At the r2SCAN meta-GGA level, PdMnGe2 (space group P2/m, No. 10) shows a V/N of 16 A^3/atom. At the r2SCAN+rVV10 level, In5BiSe (space group P3) shows a V/N of 29 A^3/atom. According to r2SCAN meta-GGA, NbTi3Ge2 (space group P6_3/mcm, No. 193) has a V/N of 16 A^3/atom. At the r2SCAN+rVV10 level, HfSrS4 (space group P4_2/mmc, No. 131) shows a V/N of 21 A^3/atom. At the r2SCAN+rVV10 level, NbLaF7 (space group C2/c, No. 15) shows a V/N of 13 A^3/atom. According to r2SCAN+U, NbTi2O5 (space group P-1, No. 2) has a V/N of 11 A^3/atom. At the r2SCAN meta-GGA level, Ga2C (space group P2_1/m, No. 11) shows a V/N of 17 A^3/atom. According to r2SCAN meta-GGA, Zn2TiMoN4 (space group R-3m) has a V/N of 11 A^3/atom.